Calculated properties

- monoclinic HfO2 (P21/c), In on Hf's site next to Ti on Hf's site, charge 0, spin 1/2, about C1 symmetry: r2SCAN on HSE06 geometries (remark: a lower, rearranged state exists) net spin on all the Hf atoms -0.02 electrons, net spin on all the In atoms 0.00 electrons, net spin on all the O atoms 1.06 electrons, net spin on all the Ti atoms -0.04 electrons